DFT results

PET-OMat-S (machine-learned potential) predicts that rhombohedral Bi2SrS4 (R3m, No. 160) (R3m ordering, 10% unlike pairs) (remark: doubtful: it includes the strain energy of another functional's geometry) has a total energy minus that of the R-3m configuration in which 40% of pairs are unlike of 119.0 meV per atom.